Simulation summary

| compound | space group | system | method | remark | isotropic ³¹P hyperfine coupling constant [MHz] | ³¹P anisotropic hyperfine coupling constant b (A∥ = a + 2b) [MHz] |
|---|---|---|---|---|---|---|
| zinc-blende gallium(III) phosphide | F-43m, cubic | interstitial Ga, charge +2, spin 1/2, about Td symmetry, nucleus: P with 5 Ga at 2.41 to 2.46 Å, 2.41 Å from the atom with the most spin, mean of 4 alike | r²SCAN on HSE06 geometries | the isotropic part lacks core polarization | 76.7 | 5.70 |